Simulation summary

Formula  System  Theory  Distance between As and its nearest neighbor O in the +7 charge state [Å]  Arsenic displacement from the lattice site in the +7 charge state [Å]
cubic Dy2O3  As substitutional on O (AsO)  r2SCAN  1.74  2.26